| formula | case | functional | remark | ⁶⁷Zn C_Q [MHz] | EFG tensor asymmetry |
|---|---|---|---|---|---|
| amorphous phase of InGaZnO4 (270 K/ps quench) | Zn atom (bonded to 4 O at 1.93 to 2.04 Å), pristine, quenched model 2 | r²SCAN | such values missed their lab check; a learned potential made the glass | -21.5 | 0.66 |